{"compound": "monoclinic CsI4K2Tl", "space_group": "P2/m, monoclinic", "method": "hybrid DFT (HSE06)", "calculated band gap [eV]": 4.22}
{"compound": "Li2TlHgF8", "space_group": "I-4m2", "method": "hybrid DFT (HSE06)", "calculated band gap [eV]": 1.81}
{"compound": "rhombohedral S3Se2Y6", "space_group": "R-3m, rhombohedral", "method": "hybrid DFT (HSE06)", "calculated band gap [eV]": 0.00}
{"compound": "rhombohedral InTe8Ti4", "space_group": "R-3m, rhombohedral", "method": "hybrid DFT (HSE06)", "calculated band gap [eV]": 0.00}
{"compound": "tetragonal SSr2", "space_group": "P4/nmm, tetragonal", "method": "hybrid DFT (HSE06)", "calculated band gap [eV]": 0.00}
{"compound": "rhombohedral Ac2I2Sn", "space_group": "R-3m, rhombohedral", "method": "hybrid DFT (HSE06)", "calculated band gap [eV]": 0.71}
{"compound": "rhombohedral LaO6SbSr2", "space_group": "R-3, rhombohedral", "method": "DFT (r2SCAN)", "calculated band gap [eV]": 4.64}
{"compound": "orthorhombic NiO5RaY2", "space_group": "Immm, orthorhombic", "method": "hybrid DFT (HSE06)", "calculated band gap [eV]": 3.95}
{"compound": "LaB2O4F", "space_group": "Pbca", "method": "DFT (r2SCAN)", "calculated band gap [eV]": 5.87}
{"compound": "tetragonal Ag5BaLa4", "space_group": "P4/mmm, tetragonal", "method": "DFT (r2SCAN)", "calculated band gap [eV]": 0.00}
{"compound": "monoclinic CrCuRbSeTe2", "space_group": "P2_1/m, monoclinic", "method": "hybrid DFT (HSE06)", "calculated band gap [eV]": 0.00}
{"compound": "hexagonal Bi2Cr3O8", "space_group": "P6_3mc, hexagonal", "method": "r2SCAN+U", "calculated band gap [eV]": 0.00}
{"compound": "trigonal Am6Ge2MnS14", "space_group": "P3, trigonal", "method": "hybrid DFT (HSE06)", "calculated band gap [eV]": 0.64}
{"compound": "triclinic Ba(OH)Cl·4H2O", "space_group": "P-1, triclinic", "method": "hybrid DFT (HSE06)", "calculated band gap [eV]": 6.41}
{"compound": "MnSnO4", "space_group": "Cmmm", "method": "hybrid DFT (HSE06)", "calculated band gap [eV]": 2.35}
{"compound": "triclinic C22H30O6S2", "space_group": "P-1, triclinic", "method": "hybrid DFT (HSE06)", "calculated band gap [eV]": 2.71}